Simulation summary

Q: What does HSE06@PBE give for a 2D sheet of AgAlCl4 [No. 12] (2 layers thick)?
A: The calculated smallest direct gap is 4.791 eV.